Calculated properties

Compound, Case, Functional, Remark, "q(EF = E_VBM), Al0.25Ga0.75N [e]", Equilibrium charge state with EF at the conduction band edge of Al0.25Ga0.75N [e]
(Ga2Al)≡N• dangling bond near the Si3N4/polar Al0.25Ga0.75N interfaces, "interface 2 (Si3N4 on N-polar Al0.25Ga0.75N(000-1)), 1.0 Å into the Al0.25Ga0.75N", HISS, one site in one model; shallow levels aren't counted; the defect moves or rebonds away from this site, 1, -1
O-vacancy defect near the interface between Al2O3 and Al0.25Ga0.75N(0001), "interface 1 between Al0.25Ga0.75N (Ga face, (0001)) and amorphous Al2O3, 2.7 Å into the Al2O3, 4 Al nearest neighbours", HISS, one site in one model; shallow levels aren't counted; includes a wider rearrangement of the stack; a lower structure may be missing, 2, 0.00